{"formula": "Co2Ga2Ge", "sg": "P-3m1", "case": "substitutional Tl impurity at the Ga site, 1 in 12", "xc": "r²SCAN", "unit-cell parameter a [Å]": 3.973, "c lattice constant [Å]": 4.968, "avg. dopant–NN distance (11 neighbors) [Å]": 2.782, "change in cell volume per atom [%]": 2.277}
{"formula": "MnRhAs", "sg": "P63mc", "case": "(11-20) surface, 6.0 Å film", "xc": "HSE06", "theoretical band gap Eg [eV]": 0.0}
{"formula": "Pt6Al3In5Si", "sg": "R3", "xc": "HSE06", "atomic volume [Å^3/atom]": 18}
{"formula": "(110) HfZr4C4N surface", "sg": "I4/mmm", "case": "9.3 Å film", "xc": "HISS", "theoretical band gap Eg [eV]": 0.0}
{"formula": "(11-20) Al4P3As surface", "sg": "P3m1", "case": "9.7 Å film", "xc": "GGA-PBEsol", "electron affinity [eV]": 4.0}
{"formula": "(100) Pt2GeSi surface", "sg": "Pmma", "case": "7.3 Å film", "xc": "GGA-PBEsol", "average DOS within approximately ±0.2 eV of the Fermi level [states/eV per atom]": 0.275}
{"formula": "SrV3O7", "sg": "Pmmn", "case": "In substituting for V (10-fold site), 1 in 12", "xc": "r²SCAN", "substitutional energy [eV]": 4.3}
{"formula": "KVS2O8", "sg": "R-3", "xc": "SCAN+rVV10", "largest atomic spin magnetic moment [μ_B]": 1.859}
{"formula": "(001) FePt2 surface", "sg": "I41/amd", "case": "11.5 Å film", "xc": "r²SCAN", "WF [eV]": 5.2}
{"formula": "Au8CdInSb6", "sg": "Immm", "xc": "r²SCAN", "remark": "doubtful: the k-mesh, or the interpolation on it, may be too coarse", "unit-cell parameter a [Å]": 7.867, "cell length b [Å]": 8.184, "c lattice constant [Å]": 11.40}
{"formula": "CoNi2", "sg": "I41/amd", "case": "(001) surface, 10.3 Å film", "xc": "BEEF-vdW", "remark": "doubtful", "electron spin polarization in an energy window around EF [%]": -73.62}
{"formula": "TaAu5", "sg": "Amm2", "case": "substitutional Hf impurity at the Ta site, 1 in 6", "xc": "r²SCAN", "substitutional energy [eV]": -1.4}
{"formula": "inverse spinel NiFe2O4", "sg": "Imma", "case": "substitutional Ga impurity at the Ni site, 1 in 4", "xc": "GGA-PBEsol", "remark": "doubtful: the moment doesn't fit the electron count, so bands are partly filled on this k-mesh", "average DOS within approximately ±0.4 eV of the Fermi level [states/eV per atom]": 0.631, "electron spin polarization in an energy window around EF [%]": -75.99, "net spin magnetic moment per cell [μ_B]": 20.79, "largest atomic spin magnetic moment [μ_B]": 3.362}
{"formula": "(11-20) IrRhZn4Si2 surface", "sg": "P-6m2", "case": "10.1 Å film", "xc": "SOGGA", "remark": "doubtful: the cell's symmetry or starting geometry may have kept it from a lower structure", "WF [eV]": 4.8}
{"formula": "YBr3", "sg": "R-3", "case": "two-dimensional crystal, 4 layers", "xc": "r2SCAN+D3(BJ)", "electron affinity [eV]": 3.4}
{"formula": "V6NiPt3", "sg": "Amm2", "xc": "r²SCAN", "remark": "doubtful: a label or description may not fit the structure that was computed", "enthalpy of mixing ΔH_mix from the I4/mmm end members V3Ni2 and V3Pt2 [meV per atom]": -2.266}
{"formula": "stannite Cu2CdSnSe4", "sg": "I-42m", "case": "Mn substituting for Cu, 25% Mn", "xc": "PBEsol+DMFT", "highest long-lived on-site d-electron moment in the paramagnetic (PM) phase [μ_B]": 4.784, "maximum equal-time d-shell moment [μ_B]": 4.808}
{"formula": "Bi2TeSe3Cl8", "sg": "P1", "xc": "PET-OMat-S (machine-learned potential)", "remark": "doubtful: it includes the strain energy of another functional's geometry", "enthalpy of mixing ΔH_mix from the P-1 end members BiTe2Cl4 and BiSe2Cl4 [meV per atom]": -10.07}
{"formula": "(100) RhPt3 surface", "sg": "I4/mmm", "case": "3.9 Å film", "xc": "WC", "WF [eV]": 5.7}
{"formula": "HgInPS", "sg": "Cm", "xc": "GGA-PBEsol", "atomic volume [Å^3/atom]": 25}
{"formula": "V4Cr3Ru", "sg": "Pmmm", "xc": "SevenNet-l3i5 (machine-learned potential)", "Voigt–Reuss–Hill shear modulus [GPa]": 60.07, "VRH Young's modulus [GPa]": 166.0, "Voigt-Reuss-Hill Poisson ratio ν_VRH": 0.382, "polycrystalline longitudinal elastic wave velocity vl [km s⁻¹]": 6.479, "transverse acoustic velocity vT in polycrystalline form [km s⁻¹]": 2.831, "Debye characteristic temperature from elastic data [K]": 407.3}
{"formula": "(110) Nb4WMo5 surface", "sg": "P4/mmm", "case": "9.0 Å film", "xc": "LDA", "remark": "doubtful", "average DOS within approximately ±0.2 eV of the Fermi level [states/eV per atom]": 0.774}
{"formula": "WRu12", "sg": "Im-3", "xc": "GGA-PBEsol", "enthalpy of formation [eV per atom]": 0.3}
{"formula": "Sc4Ru3In", "sg": "P4/mmm", "case": "neutral Sc vacancy, 32-atom cell, from the pure elements", "xc": "r²SCAN", "defect formation energy [eV]": 3.5}
{"formula": "MgHfCu4", "sg": "F-43m", "xc": "HSE06", "average DOS within approximately ±0.4 eV of the Fermi level [states/eV per atom]": 0.293}
{"formula": "CoNi", "sg": "C2/m", "case": "(001) surface, 3.8 Å film", "xc": "r²SCAN", "WF [eV]": 4.8}
{"formula": "V2Rh9Al", "sg": "P4/mmm", "case": "neutral vanadium vacancy, 48-atom cell", "xc": "LDA", "average DOS within approximately ±0.4 eV of the Fermi level [states/eV per atom]": 0.931}
{"formula": "(100) CoNi3Al3 surface", "sg": "Imm2", "case": "5.3 Å film", "xc": "MACE-MPA-0 (machine-learned potential)", "specific surface energy [J/m2]": 1.8}
{"formula": "SrGeN2", "sg": "I-42d", "case": "neutral Ge vacancy, 32-atom cell, from the pure elements", "xc": "GGA-PBEsol", "defect formation energy [eV]": 8.3}
{"formula": "YScPd", "sg": "P-62m", "case": "(10-10) surface, 18.3 Å film", "xc": "HSE06", "average DOS within approximately ±0.2 eV of the Fermi level [states/eV per atom]": 0.818}
{"formula": "BaAs2Te2Se6", "sg": "P-1", "case": "(110) surface, 8.6 Å film", "xc": "GGA-PBEsol", "electron affinity [eV]": 4.0}
{"formula": "Zr3Fe2Rh", "case": "thin (110)-oriented layer, about 9 Å thick ({110} on the underlying cubic axes), with Ru for the outermost Fe", "xc": "HSE12", "theoretical band gap Eg [eV]": 0.0}